Formula, System, Functional, Remark, ¹⁷O Fermi contact term [MHz], Anisotropic part b of the ¹⁷O hyperfine interaction (A∥ = a_iso + 2b) [MHz], Site spin magnetisation (Voronoi-cell integration) [electrons]
monoclinic hafnium dioxide, "defect pair of a tantalum dopant on a hafnium site and a nitrogen interstitial, charge +1, spin 1/2, about C1 symmetry, nucleus: O with 1 Ta at 2.00 Å and 2 Hf at 2.09 to 2.14 Å, 2.93 Å from the atom with the most spin", DD-PBE0 on HSE06 geometries, this charge is never the stable one, -4.47, -3.03, 0.014